Calculated properties

1. Sc2Cr2GeO11 (R-3): HSE06 hybrid DFT computed direct gap E_g^dir 3.19 eV, computed E_gap with SO coupling 3.16 eV
2. Ag14Sb12O37 (P1): HSE06 hybrid DFT computed direct gap E_g^dir 1.04 eV
3. tungsten sulfoselenide (P-3m1): r2SCAN+D4 mass density 8.37 g/cm3, energy relative to competing phases 11 meV atom⁻¹
4. Sr2Hf7C7O2 (I4/mmm): r2SCAN meta-GGA total magnetic moment per atom 0.0 μ_B/atom
5. CuMn2AlO6 (P-1): r2SCAN+U mass density 4.55 g/cm3, energy relative to competing phases 54 meV atom⁻¹
6. ThZnAsN (P4/nmm): r2SCAN meta-GGA E_form -1.3 eV/atom
7. ordered Sr2Ag3Hg0.5Cd0.5As3O12 (P1): r2SCANh E_form -1.6 eV/atom
8. ordered NiGa0.5Al0.5 (P4/mmm), (102)-oriented surface: RPBE CH3 adsorption energy (RPBE) 1.07 eV
9. CoTe3 (R-3): r2SCAN meta-GGA average volume per atom 25 A^3/atom
10. potassium dioxide (Immm): r2SCAN meta-GGA ⟨γ⟩_Wulff 0.17 J/m2, fractional area of the dominant set of symmetry-equivalent faces on the Wulff polyhedron 64 %, flatness of the equilibrium crystal shape 1.05, particle elongation (Gibbs–Wulff construction) 1.1, nanoparticle formation energy (size 5 nm) -0.920 eV/atom
11. In15RhO24 (C2): HSE06 hybrid DFT computed direct gap E_g^dir 1.53 eV, mass density 7.12 g/cm3
12. Rb8Mo3O12(AsO4) (P-1): r2SCAN+U mass density 3.81 g/cm3, energy relative to competing phases 34 meV atom⁻¹
13. Ca2CrTiO6 (P21/c): r2SCAN+U mass density 4.23 g/cm3, energy relative to competing phases 23 meV atom⁻¹
14. CaRhO3 (I4/m): r2SCAN meta-GGA mass density 5.49 g/cm3, energy relative to competing phases 6 meV atom⁻¹, E_coh per atom 5.12 eV/atom, density of states at the Fermi level 0.23 per eV per atom
15. Sr39LaCu15HgO64 (C2): r2SCAN+U total magnetic moment per atom 0.0 μ_B/atom
16. TlTeO4 (R-3m): r2SCAN+rVV10 mass density 7.28 g/cm3, energy relative to competing phases 96 meV atom⁻¹, E_coh per atom 3.66 eV/atom, density of states at the Fermi level 0.24 per eV per atom